Computed values

| Formula | Symmetry | System | Theory | Remark | Result |
|---|---|---|---|---|---|
| thermal-mode ALD Mo on Mo(110) (precursor: MoOCl$_{3}$, co-reactant: CH$_{3}$CH(CH$_{3}$)OH) | - | doses: 10 Pa for 2 s then 100 Pa for 10 s, with 5 s purges | a mean-field microkinetic model on optB88-vdW//rev-vdW-DF2 (worse than guessing on published processes) | this model missed its lab check; saturation is unsure, as dense layers rebuild the surface; no growth of Mo; that may be false, as this functional puts deposition too far uphill | net GPC (Mo, 200 °C) 0.0058 atoms/nm²; net GPC (Mo, 300 °C) 0.069 atoms/nm²; net GPC (Mo, 400 °C) 0.076 atoms/nm² |
| wurtzite AlN with 33.3% Zn and 16.7% V on the cation sublattice | - | stress-free, one quasi-random Al24Zn16V8N48 cell | PBEsol | not checked against measurements | a 3.168 Å; c 5.060 Å |
| AlN glass | - | one Ar atom, at one cell's bottleneck, in a ring of 6 Al and 6 N atoms, centred 1.91 Å from the nearest atom of the undisturbed glass, closest contact Ar to Al 2.25 Å | r²SCAN on r²SCAN+rVV10 geometries | not checked against measurements; a learned potential made the glass; bonds of the glass change; a lower path may be missing; counted from a lower form of the glass | E$_{TS}$ − E$_{min}$ for diffusion (TS: highest point of the easiest path through the glass, min: lowest-energy site) 4.35 eV |
| a-SiN:H with 20 at.% H (Si$_{44}$N$_{62}$H$_{26}$ model) | - | one Xe atom | PBE0-D3(BJ) on r²SCAN+rVV10 geometries | not checked against measurements; the glass is a bond-switching model | median activation energy of permeability for 5 model cells (peak of the lowest-barrier path across the glass, gas-phase reference) 5.40 eV |
| the gas-phase dissociation MoO2I⁻ → MoO2 + I⁻ | - | - | ωB97M-V//ωB97X-D3(BJ) | not checked against measurements | dissociation energy D_0 2.95 eV |
| CoCp2 adsorbed on bare RuAl(110) | - | coverage 1.00 per nm², intact | vdW-DF2 | partly dissociated, with a bond stretched by over 18%; at best metastable, as a reacted form is lower in r2SCAN+rVV10 | minimum Co-Al distance between adsorbate Co and surface Al 2.44 Å |
| shorted BaTiO$_{3}$-based FeCAP (P4mm phase, (001) orientation) with Pt(001) electrodes | - | 25 cation planes thick, ending in TiO2, fcc Pt strained to fit the film, abrupt single-domain model | r²SCAN+rVV10 | this method missed its lab check; carriers spilled into the film in r2SCAN+rVV10, so barriers and fields reflect a pinned band edge, not the interface; includes any change in the interface's bonding | n-type SBH difference between polarization states (away from minus toward the electrode) 0.60 eV; change in electron Schottky barrier height on polarization reversal, scaled to a thick film (P away from minus toward the electrode) 0.72 eV; eff. screening length 0.093 Å |
| a-InGaZnO (In:Ga:Zn = 3:1:2) | - | O atom (bonded to 1 In and 2 Ga; 2.89 Å from the defect) at an O vacancy (charge 0; the missing O was bonded to 1 In, 1 Ga and 2 Zn; nearest metals Ga at 1.7 Å, Zn at 1.8 Å, Zn at 1.9 Å, In at 2.6 Å and Ga at 3.3 Å) | HSE06 on r²SCAN geometries | such values missed their lab check; a learned potential made the glass | ¹⁷O quadrupole coupling C_Q (eQV_zz/h) 6.16 MHz |
| reaction Rh(EtCp)(cod)* + O* → Rh(cod)* + cyclo[C(CH2CH3)(O)CHCHCHCH]* on Rh(211) | - | cod: 1,5-cyclooctadiene | RPBE//rev-vdW-DF2 | this method puts whole depositions too far uphill | ΔE of reaction with adsorbates at infinite separation -1.32 eV |
| Mg_Sn point defect in suspended monolayer 1T-SnS$_{2}$ | - | - | r²SCAN+rVV10 | the same atoms are lower as another defect; such values missed their lab check | (+2/+1) CTL above the VBM -0.38 eV; (+2/+1) CTL below the CBM 2.33 eV; (+2/+1) transition level referenced to vacuum -7.49 eV; (+1/0) CTL above the VBM 0.17 eV; (+1/0) CTL below the CBM 1.78 eV; (+1/0) transition level referenced to vacuum -6.94 eV |
| CuAl$_{2}$ (copper dialuminide) | I4/mcm, #140 | isolated 2.83 nm thick (110) slab, 27 atomic layers, both faces Al-terminated and cut 0.77 Å above the next Cu layer | RPBE on rescaled r²SCAN geometries | this method missed its lab check on elements' work functions | Φ 4.21 eV |
| gaseous Ru(CO)3(N2)⁺ | - | doublet, cation of: tricarbonyl(dinitrogen)ruthenium | ωB97X-D3(BJ) | - | largest angle subtended at Ru by C and N 180 deg |
| gas-phase ion-pair formation e⁻ + PCl2(NHMe) → PCl(NHMe)⁺ + Cl⁻ + e⁻ | - | - | PBE0-D3(BJ)//ωB97X-D3(BJ) | not checked against measurements | thermochemical threshold E$_{th}$(0 K) 6.92 eV |
| α-quartz SiO2 | P3221 | N on O's site next to P on Si's site, charge +1, C1 symmetry, atom: the defect's N, with 1 P and 1 Si as neighbours | r²SCAN | - | highest local vibrational mode (LVM) frequency with only this atom allowed to move 998 cm⁻¹; ν̃_E (intermediate-stiffness axis, all other atoms fixed) 450 cm⁻¹; lowest principal Einstein frequency of the atom with the rest of the lattice held fixed 360 cm⁻¹ |
| clean (0001)-oriented α-Al$_{2}$O$_{3}$ surface | - | Si atom (bonded to 4 F, and to O of the surface) of intact adsorbed SiF4, coverage 0.73 per nm² | r²SCAN on r²SCAN+rVV10 geometries | partly dissociated, with a bond stretched by over 18%; a bond of the surface opens | Q$_{Bader}$ of Si (ground state) 3.27 e; QTAIM charge of Si in the presence of the core hole, including the hole's charge 3.51 e; adsorbate Bader electron gain in the core-hole state (overstates charge transfer) 0.30 |
| GaN (gallium nitride) | P6$_{3}$mc, #186 | interstitial sodium atom at an I₁-type stacking fault on (0001), charge +1 | PBEsol on r²SCAN geometries | not checked against measurements | minimum segregation energy over sites in the planar fault, for the side of the polar fault on which the defect has the lower energy, negative if bound to the fault 0.890 eV; dopant segregation energy at the most favorable site near the fault, taken from the side of the polar fault with the lower dopant energy, negative values meaning segregation is favored 0.008 eV |
| antipolar Pbca polymorph of ZrO$_{2}$ co-substituted with aluminum (3.12% of metal sites) and gadolinium (3.12% of metal sites) and compensated by oxygen vacancies (1.56% of oxygen sites) | - | stress-free, one quasi-random Zr30AlGdO63 cell | r²SCAN+rVV10 | - | cell volume normalized per cation site 33.72 Å3 |
| gas-phase reaction CoCp(CO) + Si(NH2)(OSiH3)3 → CoH(NHSi(OSiH3)3)Cp(CO) | - | second reactant: a molecular model of an amino group on oxide; surface modeled: silicon oxynitride | transition-state theory with Eckart tunneling on ωB97M-V//ωB97X-D3(BJ) | not checked against measurements; needs a change of spin, so may be far slower | log10(k$_{∞}$/cm³ molecule⁻¹ s⁻¹) at 100 °C on the singlet surface -29.0; log10(k$_{∞}$/cm³ molecule⁻¹ s⁻¹) at 200 °C on the singlet surface -26.7; log10(k$_{∞}$/cm³ molecule⁻¹ s⁻¹) at 300 °C on the singlet surface -25.2; log10(k$_{∞}$/cm³ molecule⁻¹ s⁻¹) at 400 °C on the singlet surface -24.1 |
| bare TiN(100) | - | reaction hexyne → C6H10* (in which its C bonds to the surface's N; hexyne = 3-hexyne), 1.16 nm² cell | rev-vdW-DF2//r²SCAN+rVV10 | not checked against measurements | adsorbed-product state energy with respect to the isolated reactants -0.67 eV |
| Si-doped m-HfO$_{2}$ (space group P21/c), 3.12 cat.% Si, with uncompensated O vacancies at 3.12% of O sites | - | stress-free, one quasi-random Hf31SiO62 cell | r²SCAN+rVV10 | not checked against measurements | calculated VBM–CBM gap (counting any defect levels) 1.63 eV |
| isolated neutral Li–Sc diatomic system | - | lowest electronic state found, relative to the separate atoms | scalar-relativistic LDA | not checked against measurements | pair potential V(r) at r = 2.2 Å -0.633 eV; pair potential V(r) at r = 2.4 Å -0.827 eV |
| polar orthorhombic (Pca21) HfO2 with Si on 6.25% of the cation sites | - | (001) film at -1% biaxial strain, one quasi-random Hf30Si2O64 cell, single domain, axis 1 the long one and 3 along the polarization as counted from fluorite | PBEsol | not checked against measurements | e33 piezoelectric coefficient -1.54 C m⁻²; e31 piezoelectric coefficient -2.12 C m⁻²; e32 piezoelectric coefficient -1.70 C m⁻²; e15 piezoelectric coefficient -0.41 C m⁻²; e24 piezoelectric coefficient 0.85 C m⁻² |
| rocksalt magnesium oxide | - | Mn at an interstitial site | r²SCAN with HSE06 band edges | a lower state may be missing | ZPL position for electron capture by a center of charge +2 3.35 eV; relaxation energy E$_{rel}$ (electron capture, initial charge +2) 1.69 eV; average phonon energy ⟨ħω⟩ for electron trapping at a defect of charge +2 60 meV; lower bound on the Huang–Rhys factor S for electron capture in charge state +2 27.9; classical barrier for nonradiative electron capture in the +2 charge state 0.41 eV; 300 K emission peak width (FWHM) for capture of a CBM electron by the +2 charge state 0.83 eV |
| germanium-doped wurtzite ZnO (4.17% of the cation sites) with 4.17% compensating cation vacancies | - | stress-free, one quasi-random Zn44Ge2O48 cell | r²SCAN | not checked against measurements | longitudinal bulk acoustic wave velocity along the c axis, open circuit 6.13 km/s |
| cubic boron arsenide | F-43m, #216 | Cu at the B position, charge -2, no free-carrier scattering, 1e20 defects/cm³ | PBEsol (partly with r²SCAN force constants) + T-matrix and Boltzmann transport | the same calculation in r2SCAN missed its lab check on dopants that give free carriers | phonon heat conductivity at a temperature of 200 K 196 W/mK; phonon heat conductivity at a temperature of 400 K 122 W/mK; phonon heat conductivity at a temperature of 600 K 95.6 W/mK |
| gas-phase reaction Ru(tBu-amd)2(CO)2 → Ru(tBu-amd)2(CO) + CO | - | tBu-amd: N,N'-di-tert-butylacetamidinato | a collision-limit estimate on PBE0-D3(BJ) | not checked against measurements | log10 of the upper limit to the high-pressure-limit rate constant (s⁻¹) at 200 °C -2.0; log10 of the upper limit to the high-pressure-limit rate constant (s⁻¹) at 300 °C 1.6; log10 of the upper limit to the high-pressure-limit rate constant (s⁻¹) at 400 °C 4.2 |
| La-Ta co-doped m-Hf$_{0.5}$Zr$_{0.5}$O$_{2}$ (P21/c), 3.12 cat% La and 3.12 cat% Ta | - | stress-free, one quasi-random Hf15Zr15LaTaO64 cell | HSE06 | not checked against measurements | calculated VBM–CBM gap (counting any defect levels) 5.22 eV |
| amorphous In-Ga-Zn oxide (In:Ga:Zn = 1:2:1) | - | In atom (bonded to 5 O; 2.56 Å from the defect) at interstitial H (charge +1; as a hydroxyl; nearest metals Ga at 2.4 Å, In at 2.6 Å, In at 2.7 Å, In at 2.9 Å and In at 3.0 Å) | LAK on r²SCAN geometries | such values missed their lab check, which had only other elements; a learned potential made the glass | quadrupole coupling constant C_Q of ¹¹⁵In -273 MHz |
| e + SOCl → Cl + SO+ + 2e (dissociative ionization, gas phase) | - | - | CCSD(T)//ωB97X-D3(BJ) | not checked against measurements | thermochemical threshold E$_{th}$(0 K) 12.51 eV |
| bare (110)-oriented tantalum surface | - | ordered monolayer of the thiol C10H5F17S (R-SH → RS* + ½ H2, R = 1H,1H,2H,2H-perfluorodecyl), 3.72 molecules per nm², 2 per cell | optB88-vdW on rev-vdW-DF2 geometries | not checked against measurements | average reaction energy per adsorbate (uncoated surface and gas as reference, negative = favourable) -3.85 eV |
| polar o-Hf$_{0.5}$Zr$_{0.5}$O$_{2}$ with 18.8% of the cations replaced by Dy and 4.69% of the O sites left vacant as compensation | - | stress-free, one quasi-random Hf13Zr13Dy6O61 cell | r²SCAN+rVV10 | the polar phase is strongly distorted; a more distorted form of the stress-free polar phase is lower | effective coordination number of O 3.3; mean bond length at O sites 2.151 Å |
| H-passivated Si(111) surface with one H bonded to each top-layer Si | - | band of the bend of SiH bonded to three Si (10 modes per cell) at the reacting site before the step Si-H* + SiMe3(NMe2) → Si-SiMe3* + HNMe2, 1.2 nm² cell | r²SCAN+rVV10 | - | ν̃_harm of the band's lowest-wavenumber component 620 cm⁻¹; harmonic vibrational frequency of the band's highest mode 637 cm⁻¹ |